Simulation summary

compound	functional	remark	result
interface between Mo (110) and Ti-terminated Ti2SnC (0001)	r2SCAN+rVV10	-	ideal work of separation 4.78 J/m^2; work of adhesion (capped at twice the metal surface energy) 4.78 J/m^2; contact angle 65 degrees; interface spacing 2.39 Å
Pm-3m HfRu(100) on C2/m Al2O3(100)	r2SCAN+rVV10	this method failed a lab check: work of separation	ideal work of separation 1.25 J/m^2
hexagonal C (0001) on top of monoclinic SrGa4O7 (110)	r2SCAN+rVV10	this method failed a lab check: work of separation	ideal work of separation 0.31 J/m^2
monoclinic LaNbO4 (22-1) on top of orthorhombic YF3 (101)	r2SCAN+rVV10	-	ideal work of separation 1.45 J/m^2; closest atomic contact across the interface 2.19 Å; interface dipole (ID) -0.23 eV
hexagonal Cd (0001) on top of tetragonal PrOI (001)	r2SCAN+rVV10	this method failed a lab check: work of separation	ideal work of separation 0.27 J/m^2
tetragonal Ta2B (001) on top of fcc Cu (100)	r2SCAN+rVV10	-	ideal work of separation 4.73 J/m^2; closest atomic contact across the interface 2.23 Å; ΔΦ (Ta2B relative to Cu) 0.68 eV
trigonal La2O3 (0001) on top of tetragonal BaTiO3 (100)	r2SCAN+rVV10	-	ideal work of separation 1.55 J/m^2; closest atomic contact across the interface 1.81 Å; interface dipole (ID) -0.90 eV
interface between V (110) and baddeleyite-type ZrO2 (001)	r2SCAN+rVV10	this method failed a lab check: a work of adhesion's change between two substrates	ideal work of separation 2.91 J/m^2; work of adhesion (capped at twice the metal surface energy) 2.91 J/m^2; contact angle 90 degrees
R-3c Ga2O3(01-12) on R-3c Al2O3(01-12), fit 2	r2SCAN+rVV10	-	work of separation W_sep 4.04 J/m^2; minimum atom–atom separation across the interface 1.86 Å; interfacial dipole step Δ_dip 0.20 eV
orthorhombic Mg2SiO4 (010) on top of rhombohedral AlF3 (01-12)	r2SCAN+rVV10	-	ideal work of separation 2.17 J/m^2; closest atomic contact across the interface 1.81 Å; interface dipole (ID) -2.58 eV
fcc Th (100) on top of cubic Ge (100)	r2SCAN+rVV10	this method failed a lab check: work of separation	ideal work of separation 2.36 J/m^2
F-43m BAs(111)B on P-3m1 La2O3(0001)	r2SCAN+rVV10	-	ideal work of separation 1.29 J/m^2; closest atomic contact across the interface 1.34 Å; interface dipole (ID) 1.97 eV
hexagonal TiSe (10-10) on top of monoclinic HfO2 (11-1)	r2SCAN+rVV10	this method failed a lab check: work of separation	ideal work of separation 1.04 J/m^2
B2 HoRh (110) on top of tetragonal Si3Ge (112) [diamond structure (110)]	r2SCAN+rVV10	this method failed a lab check: work of separation	ideal work of separation 2.84 J/m^2
Pnma NiSi(001) on R-3c Ga2O3(01-12)	r2SCAN+rVV10	this method failed a lab check: work of separation	ideal work of separation 1.95 J/m^2
P-4m2 AlInAs2(100) [zincblende (110)] on Fd-3m Bi2Sn2O7(110)	r2SCAN+rVV10	-	ideal work of separation 0.90 J/m^2; closest atomic contact across the interface 1.75 Å; interface dipole (ID) -0.03 eV
L10 NbIr (110) on top of cubic CaTe (100)	r2SCAN+rVV10	this method failed a lab check: work of separation	ideal work of separation 1.50 J/m^2
cubic BaSe (100) on top of orthorhombic Mg2SiO4 (100)	r2SCAN+rVV10	-	ideal work of separation 1.09 J/m^2; closest atomic contact across the interface 2.48 Å; interface dipole (ID) 0.26 eV
cubic CoCr2O4 (100) on top of hexagonal InN (11-20)	r2SCAN+rVV10	-	ideal work of separation 2.47 J/m^2; closest atomic contact across the interface 1.91 Å; interface dipole (ID) 1.16 eV
tetragonal ScVO4 (101) on top of cubic PtP2 (110)	r2SCAN+rVV10	-	ideal work of separation 0.58 J/m^2; closest atomic contact across the interface 1.61 Å; interface dipole (ID) -0.97 eV
interface between Cu (001) and B-terminated NbB2 (0001)	r2SCAN+rVV10	-	ideal work of separation 3.40 J/m^2; work of adhesion (capped at twice the metal surface energy) 3.40 J/m^2; contact angle 47 degrees; interface spacing 1.76 Å
trigonal Pr2O2S (0001) on top of rhombohedral RbLuO2 (0001)	r2SCAN+rVV10	-	ideal work of separation 0.21 J/m^2; closest atomic contact across the interface 3.26 Å; interface dipole (ID) 0.70 eV
C2/c Lu2SiO5(10-1) on F-43m InAs(110)	r2SCAN+rVV10	-	ideal work of separation 0.46 J/m^2; closest atomic contact across the interface 2.18 Å; interface dipole (ID) 0.42 eV
trigonal SrZn2P2 (0001) on top of antifluorite Mg2Si (111)	r2SCAN+rVV10	-	ideal work of separation 0.99 J/m^2; closest atomic contact across the interface 2.64 Å; interface dipole (ID) 1.03 eV